Simulation summary

Calculations on Pb3C2Ge (P3m1) with PET-OMat-S (machine-learned potential) yield a shear modulus (Hill average) of 18.73 GPa, a Young's modulus (Hill average) of 50.27 GPa, an elastic constant C11 of 78.10 GPa, an elastic constant C12 of 31.19 GPa, an elastic constant C13 of 46.29 GPa and an elastic constant C33 of 77.24 GPa.

With PET-OMat-S (machine-learned potential), we obtain for SnAl2 (P6222) a shear modulus (Hill average) of 7.31 GPa, a Young's modulus (Hill average) of 21.00 GPa, an elastic constant C11 of 69.98 GPa, an elastic constant C12 of 52.05 GPa, an elastic constant C13 of 43.61 GPa and an elastic constant C33 of 83.74 GPa.

Calculations on monoclinic Ta3IrO8 (P2/m, No. 10) with PET-OMat-S (machine-learned potential) yield a shear modulus (Hill average) of 77.07 GPa, a Young's modulus (Hill average) of 208.2 GPa, a Poisson's ratio (Hill average) of 0.351, a longitudinal speed of sound in a polycrystal of 5.771 km/s, a transverse speed of sound in a polycrystal of 2.766 km/s and an elastic Debye temperature of 406.1 K.

Calculations on monoclinic Mg3N2O8 (P2_1/c, No. 14) with GGA-PBE yield a shear modulus (Hill average) of 41.98 GPa, a Young's modulus (Hill average) of 104.8 GPa, a Poisson's ratio (Hill average) of 0.249, a longitudinal speed of sound in a polycrystal of 6.848 km/s and a transverse speed of sound in a polycrystal of 3.961 km/s.

With MACE-MPA-0 (machine-learned potential), we obtain for rhombohedral YSb5O12 (R-3m, No. 166) a shear modulus (Hill average) of 50.68 GPa, a Young's modulus (Hill average) of 128.9 GPa, an elastic constant C11 of 194.7 GPa, an elastic constant C12 of 60.33 GPa, an elastic constant C13 of 50.98 GPa and an elastic constant C33 of 143.2 GPa.

With MACE-MPA-0 (machine-learned potential), we obtain for orthorhombic Pb2GeSSe2 (Immm, No. 71) a shear modulus (Hill average) of 23.93 GPa, a Young's modulus (Hill average) of 62.01 GPa, a Poisson's ratio (Hill average) of 0.295, a longitudinal speed of sound in a polycrystal of 3.442 km/s, a transverse speed of sound in a polycrystal of 1.854 km/s and an elastic Debye temperature of 205.6 K.

With PET-OMat-S (machine-learned potential), we obtain for hexagonal Ta6AlSiC4 (P-6m2, No. 187) a shear modulus (Hill average) of 137.5 GPa, a Young's modulus (Hill average) of 344.5 GPa, an elastic constant C11 of 385.3 GPa, an elastic constant C12 of 135.7 GPa, an elastic constant C13 of 166.7 GPa and an elastic constant C33 of 381.6 GPa.

Calculations on rock salt SnSe with DFT-LDA yield a shear modulus (Hill average) of 34.02 GPa, a Young's modulus (Hill average) of 85.74 GPa, an elastic constant C11 of 155.4 GPa, an elastic constant C12 of 11.68 GPa, an elastic constant C44 of 19.54 GPa and a Poisson's ratio (Hill average) of 0.260. When SnSe (Pnma) is measured, the Young's modulus is 26.4 GPa (ultrasonic pulse echo). When SnSe (α, Pnma) is measured, the shear modulus is 16 GPa and the Poisson's ratio is 0.22.

Calculations on monoclinic BaPI (Cc, No. 9) with GGA-PBE yield a shear modulus (Hill average) of 9.08 GPa and a Young's modulus (Hill average) of 24.44 GPa.

Calculations on Cd3Be3S5Se (Cm) with PET-OMat-S (machine-learned potential) yield a shear modulus (Hill average) of 26.88 GPa and a Young's modulus (Hill average) of 70.70 GPa.

Calculations on cubic CdF2 (at the lattice parameters of CaF2) with SevenNet-0 (machine-learned potential) yield a shear modulus (Hill average) of 17.75 GPa, a Young's modulus (Hill average) of 49.71 GPa, an elastic constant C11 of 142.3 GPa, an elastic constant C12 of 53.42 GPa, an elastic constant C44 of 8.53 GPa and a Poisson's ratio (Hill average) of 0.400. Measurements on unstrained CdF2 (Fm-3m) find a shear modulus of 33 GPa. Measurements on unstrained CdF2 (fluorite, Fm-3m) find a C11 of 186 GPa (single crystal, 300 K, ultrasonic), a C12 of 66.2 GPa (single crystal, 295 K), a C44 of 22 GPa (single crystal, 295 K) and a Poisson's ratio of 0.358 (295 K, Hill average of single-crystal constants, ultrasonic pulse).

With GGA-PBEsol, we obtain for tetragonal Bi2O2Te (I4/mmm, No. 139) (at the lattice parameters of Bi2O2Se) a shear modulus (Hill average) of 52.81 GPa, a Young's modulus (Hill average) of 138.0 GPa, an elastic constant C11 of 190.6 GPa, an elastic constant C12 of 118.2 GPa, an elastic constant C13 of 83.06 GPa and an elastic constant C33 of 144.0 GPa.